- Ni<sub>2</sub>RhBi<sub>4</sub> (space group C2/m, no. 12): r²SCAN average partial charge on nickel by Bader partitioning -0.24 e, average partial charge on rhodium by Bader partitioning -0.50 e, average partial charge on bismuth by Bader partitioning 0.24 e
- KMgPdCl<sub>6</sub> (space group C2, no. 5): r2SCAN+rVV10 shifted to the HSE06 gap principal refractive index at 589 nm (35° from a) 1.96, index of refraction along b at a wavelength of 589 nm 2.00, n at 589 nm along the indicatrix axis 33° from the crystallographic c axis 2.13